First-principles data

formula & case & theory & remark & quadrupole coupling C_Q of ⁶⁷Zn [MHz] \\
\hline
amorphous InGaZnO4 of low density (5.24 g/cm³) & Zn atom (bonded to 4 O; 3.82 Å from the defect) at interstitial H (charge +1; as a hydroxyl; nearest metals Zn at 2.6 Å, Zn at 2.6 Å, In at 2.8 Å, In at 2.9 Å and Ga at 3.2 Å) & LAK on r²SCAN geometries & such values missed their lab check; a learned potential made the glass & -25.6 \\